Q: What does TM give for MnAg$_{3}$S$_{4}$ (I-42m, tetragonal)?
A: The enthalpy of formation is -0.11 eV/atom.